Calculated properties

theta-tantalum(III) nitride, Zr-on-Ta substitution adjacent to a Ta vacancy, in the lowest form on its migration path; RPBE (remark: a rival form or path lies close; not checked against measurements); relaxation volume -0.8 Å³
RuTi in Pm-3m, silicon impurity atoms dissolved, rich limits set by the pure elements or spontaneous vacancies, ignoring other compounds; optB86b-vdW on r²SCAN geometries (remark: the same calculation in r2SCAN missed its lab check; this route is in doubt); equilibrium activation energy Q for diffusion via Ru vacancies in the Ru-rich limit, measured from its lowest-energy site 8.96 eV; Ru-rich equilibrium activation enthalpy of diffusion via V_Ti, with its most stable site as the zero of energy 4.60 eV; Ti-rich equilibrium activation enthalpy of diffusion via V_Ru, with its most stable site as the zero of energy 4.86 eV; equilibrium activation energy Q for diffusion via Ti vacancies in the Ti-rich limit, measured from its lowest-energy site 6.62 eV
a Ga vacancy near the interface of pseudomorphic Al0.5Ga0.5N on GaN(0001), 6.2 Å into the GaN from interface 1, the Ga face, (0001), of GaN against Al0.5Ga0.5N, at a site bonded to 4 N; DFT-r2SCAN (remark: one site in one model; the same calculation in HSE06 missed its lab check); E(0/-1) − EV, with EV of GaN 0.93 eV; E(-1/-2) − EV, with EV of GaN 1.34 eV; E(-2/-3) − EV, with EV of GaN 1.75 eV
WC (tungsten monocarbide) in P-6m2, interstitial Ar, most stable site, Ar takes a site of C and pushes that atom out, Ar next to 6 W and 9 C, host C displaced off the lattice sites; DFT-r2SCAN; smallest ħω of the three localized Ar modes in a rigid host lattice 41 meV; intermediate ħω of the three localized Ar modes in a rigid host lattice 43 meV; ħω_max of the three Ar modes (fixed host) 45 meV
alpha-aluminium oxide, Pd-on-Al substitution, charge 0, spin 1/2, about C1 symmetry, nucleus: O with 4 Al at 1.85 to 1.98 Å, 4.7 Å from the atom with the most spin; r²SCAN on HSE06 geometries (remark: in a test radical the isotropic part was over 25% off the all-electron value); a_iso(¹⁷O) -4.49 MHz; ¹⁷O anisotropic hfi parameter (A∥ − a)/2 -1.62 MHz
bare MgO(100), N atom (bonded to 2 C and Zr) of intact adsorbed Zr(NMe2)4, coverage 0.71 per nm²; PBEsol ΔSCF on r²SCAN+rVV10 geometries (remark: not checked against measurements); binding-energy shift of the N 1s photoelectron peak relative to the N site bonded to 2 C and Zr in the gas-phase TDMAZ precursor -0.93 eV
lone Ni adatom on biaxially stretched single-layer WSe2 (3% tensile strain); rev-vdW-DF2 (remark: the same calculation in r2SCAN+rVV10 missed its lab check on barriers; the adatom is metastable, as it's lower once it enters or rearranges the surface); ΔE_hop, easy direction 0.893 eV
TiAlN2 in I41/amd, Fe-on-N substitution, an ordered alloy; PBEsol on r²SCAN geometries (remark: not checked against measurements); solution energy of Fe relative to bulk Fe and N2 7.82 eV
Co monomer on Cu(100) with a quarter of the first-layer atoms replaced by Ru; DFT-PBEsol (remark: the same calculation in r2SCAN+rVV10 missed its lab check on metal adatoms; the added element's arrangement is assumed); atomic adsorption energy with respect to the isolated atom (negative means binding) -4.521 eV
free-standing α-PbO2-type (Pbcn) GeO2(110) slab with 4 cation layers, indexed on a 4.3 × 5.3 × 4.8 Å cell, with 2 H2O taken up on each face per 33 Å² cell; LDA on r²SCAN+rVV10 geometries (remark: not checked against measurements); energy with respect to bulk rutile (P42/mnm) and gas-phase H2O at 0 K -96.4 meV per cation; parent-crystal energy referenced to the bulk P42/mnm rutile phase 91.3 meV per cation
clean GaN(0001)-(2×2) surface with Ga adatoms, reaction Al(CH3)3(g) → Al(CH3)2* + CH3* (dissociative adsorption; Al(CH3)2 goes to the Ga rest atom and CH3 to the Ga adatom) at an adatom and the nearest rest atom (bare Ga and bare Ga), 1.05 nm² cell; rev-vdW-DF2//r²SCAN+rVV10 (remark: r2SCAN+rVV10 missed its lab check on barriers; a higher saddle may lie on the way; the saddle covers only a later part of the step; the saddle covers only part of the step); activation energy for the back reaction 0.27 eV
reaction of the AlN model cluster Al(OH)2(H2O)-NHAl(OH)2(H2O) with HF2⁻ and NH4⁺ in water that breaks the Al–N bond, 3 further explicit waters, etchant at 1 mol/L, its parts already together, a path on which the metal first binds the new group; ωB97M-V/C-PCM//B3LYP-D4 (remark: this method missed its lab check; includes the metal's uptake of water; the metal may hold too few waters; forms with a further bridge, which can be much lower, were left out); G(product complex) − G(separated reactants) at 25 °C -133.6 kJ mol⁻¹
AlP (space group F-43m) doped with O to 1.5×10²¹ cm⁻³ (6.25% substitution of P), periodic array of neutral dopants, at the undoped r2SCAN lattice, site symmetry 3m, no spin-orbit coupling; HSE06 on r²SCAN geometries (remark: not checked against measurements; one dopant per cell can't show mixed charge states); no. of free carriers per dopant (host conduction or valence band) 0.00
α-cristobalite SiO2(101) with 4.9 single silanols per nm², band of the antisymmetric Hf-Cl stretch of Cl bonded to Hf (one mode per cell) at the reacting site after the step Zn-O-H* + HfCl4 → Zn-O-HfCl3* + HCl (earlier: ZnMe2 binds at O-H and loses Me as CH4, then H2O replaces the grafted group's Me with OH, releasing CH4), 1.6 nm² cell; DFT-PBEsol (remark: not checked against measurements; the product may have lower forms; less sure, as it couples to atoms that were held; rough, from few k-points); infrared intensity per cell, sum of the two in-plane polarizations 19 km/mol
hydroxylated anatase TiO2 (001) facet with 4.7 singly coordinated OH groups per nm², surface Ti atom (bonded to 5 O, and to O of the adsorbate; 1.6 Å below the adsorbate-free surface's top heavy atom; one of 2 alike) beside intact adsorbed Si(nPr)(OMe)3, coverage 0.78 per nm²; r²SCAN ΔSCF on r²SCAN+rVV10 geometries (remark: its lab check passed, but had no case like this; the real surface's full reconstruction is left out; its calibration, in a metal, may not carry over; less sure, as electrons probably drifted into a level that the hole pulls down; less sure for a transition metal in a compound); Ti 2p3/2 binding energy (referenced to the vacuum level of the adsorbate-free surface, calibrated to one measured line) 463.41 eV
HfSiO4 (hafnium(IV) silicate) in I41/amd, interstitial Fe, with the pure elements as reservoirs; DFT-HSE06 (remark: a lower state may be missing; a hybrid suits this metal reservoir poorly; not checked against measurements); formation energy at the VBM for charge state -1 11.38 eV; formation energy at the VBM for charge state -2 17.56 eV
reaction of H3O⁺(aq) with the SiCN model cluster SiF3-N(CH3)2 that hydrolyzes the Si–N bond, 3 further explicit waters, etchant at 1 mol/L, associative path; PBE0-D3(BJ)/SMD//B3LYP-D4 (remark: this method missed its lab check; the change with temperature is unreliable; ωB97M-V's Si-N barriers are far below those from measured etch rates); per-bond log10 TST rate (rate in s⁻¹) for 1 M etchant at T = 80 °C 4.1; per-bond log10 TST rate (rate in s⁻¹) for 1 M etchant at T = 160 °C 4.1
Rh interstitial defect in hydrogenated a-C with 36 at.% H, charge 0, mean over cells; PBEsol on r²SCAN geometries (remark: not checked against measurements; the glass is a bond-switching model); energy barrier to migrate 10 Å from the most stable site 2.73 eV
amorphous Ga2O3 (a-Ga2O3), O atom (bonded to 3 Ga; 3.61 Å from the defect) at an O vacancy with one H 2.5 Å away (charge -1; as H on metal; the missing O was bonded to 3 Ga; the metals nearest to the vacant site are Ga at 1.1 Å, Ga at 1.6 Å, Ga at 2.5 Å, Ga at 3.1 Å and Ga at 3.4 Å); DFT-r2SCAN (remark: not checked against measurements; a learned potential made the glass; metals trap two of the electrons; without the cell's charged background, about 0.2 eV higher per unit of positive charge; with the core hole its sign may differ); initial-state O 1s core-level shift (CLS) from the mean O binding energy in the defect-free film -0.06 eV; O 1s binding energy shift in the initial-state approximation, relative to the same atom without the defect 0.11 eV
gaseous LaCp2(SH), name: bis(cyclopentadienyl)(sulfanyl)lanthanum; binary-encounter-Bethe (BEB) theory on Hartree-Fock orbitals with an ωB97M-V threshold (remark: not checked against measurements); Maxwell-averaged electron ionisation rate coefficient ⟨σv⟩ at Te = 2 eV 1.7e-15 m³/s; Maxwell-averaged electron ionisation rate coefficient ⟨σv⟩ at Te = 3 eV 1e-14 m³/s; Maxwell-averaged electron ionisation rate coefficient ⟨σv⟩ at Te = 5 eV 5.4e-14 m³/s; Maxwell-averaged electron ionisation rate coefficient ⟨σv⟩ at Te = 10 eV 2.4e-13 m³/s
4H-carborundum in P63mc, F-on-C substitution adjacent to a C vacancy, 4H polytype, charge +2, C1 symmetry, atom: the defect's F, with 2 Si as neighbours; PBEsol at r²SCAN's lattice; highest single-atom vibrational wavenumber in a 96-site cell with one k-point and all other atoms frozen 283 1/cm
H3PO4-mediated Si–N bond scission by water at the SiF2-NH unit of the SiF2NH(SiH2NH)3 ring (silicon nitride cluster model, aqueous phase), 3 further explicit waters, etchant at 1 mol/L, associative path; ωB97M-V/C-PCM//B3LYP-D4 (remark: this method missed its lab check; ωB97M-V's Si-N barriers are far below those from measured etch rates); maximum Gibbs energy rise from the reactants or any minimum to a later transition state at 25 °C 92.9 kJ mol⁻¹; per-bond log10 TST rate (rate in s⁻¹) for 1 M etchant at T = 25 °C -3.5
bilayer of HfSSe (S-Hf-Se from the bottom) on HfSSe (Se-Hf-S from the bottom) sliding from AcB CbA to AcB AcB stacking, sites lettered from the bottom, anions in capitals; rev-vdW-DF2 (remark: not checked against measurements; sensitive to the choice of valence shells); interlayer binding energy (in AcB AcB stacking) 18.79 meV/Å²; sliding barrier (out of AcB AcB stacking) 28.97 meV per unit cell; sliding barrier per area (out of AcB AcB stacking) 2.477 meV/Å²; sliding barrier (out of AcB CbA stacking) 2.97 meV per unit cell; peak interlayer shear stress (out of AcB AcB stacking) 457 MPa
cubic calcium difluoride, F interstitial, net spin 0 μB at charge +1 and 1 μB at charge 0; DFT-HSE06 (remark: the spin is unsure; may be a broken-symmetry spin state); trap level Et − Ev (0/1+) 0.77 eV; trap depth Ec − Et (0/1+) 8.67 eV